Computed values

| formula | symmetry | theory | result |
|---|---|---|---|
| MnO4Ta | P-1 | r²SCAN+U | average on-site force constant of Mn 295 N/m; average on-site force constant of Ta 493 N/m; average on-site force constant of O 231 N/m |
| Mo(PO4)F | C2/m | r²SCAN+U | average on-site force constant of Mo 507 N/m; average on-site force constant of P 975 N/m; average on-site force constant of O 358 N/m; average on-site force constant of F 138 N/m |
| wurtzite GaN | P63mc | r2SCAN | average on-site force constant of Ga 303 N/m; average on-site force constant of N 310 N/m |
| CuFe2Ge2 | Pmma | r2SCAN | average on-site force constant of Fe 171 N/m; average on-site force constant of Cu 98 N/m; average on-site force constant of Ge 131 N/m |
| Sr5MnS6 | C2/m | r²SCAN+rVV10 | average on-site force constant of Sr 94 N/m; average on-site force constant of Mn 26 N/m; average on-site force constant of S 84 N/m |
| AgAuBaSiTe4 | C2 | r²SCAN+rVV10 | average on-site force constant of Ag 50 N/m; average on-site force constant of Ba 46 N/m; average on-site force constant of Au 80 N/m; average on-site force constant of Si 182 N/m; average on-site force constant of Te 103 N/m |
| Br3RhTe6 | R-3c | r²SCAN+rVV10 | average on-site force constant of Rh 219 N/m; average on-site force constant of Te 117 N/m; average on-site force constant of Br 40 N/m |
| open-framework Si (Si24) | Cmcm | r2SCAN | average on-site force constant of Si 213 N/m |
| CuGa5Te8 | P-42m | r²SCAN+rVV10 | average on-site force constant of Cu 71 N/m; average on-site force constant of Ga 122 N/m; average on-site force constant of Te 112 N/m |
| CaS8Si2Y2 | Cc | r2SCAN | average on-site force constant of Ca 56 N/m; average on-site force constant of Y 108 N/m; average on-site force constant of Si 330 N/m; average on-site force constant of S 146 N/m |
| LaScS3 | Pnma | r2SCAN | average on-site force constant of La 106 N/m; average on-site force constant of Sc 139 N/m; average on-site force constant of S 104 N/m |
| Li3As | P63/mmc | r2SCAN | average on-site force constant of Li 46 N/m; average on-site force constant of As 95 N/m |